Calculated properties

crystal & space group & case & functional & remark & CBM depth below vacuum [eV] \\
\hline
PbClI & P3m1 & sheet, 2L & r2SCAN+rVV10 & doubtful & 3.70 \\
FrVTe₂ & C2/c & (001) surface plane, 8.5 Å thick film & r2SCAN+D3(BJ) & - & 4.03 \\
ordered Ga₀.₅Al₀.₅As & Imm2 & (100) surface plane, 9.3 Å thick film & mBEEF & - & 4.92 \\
La₂OSe₂ & Cmc2₁ & (100) surface plane, 4.2 Å thick film & r2SCAN+rVV10 & - & 3.01 \\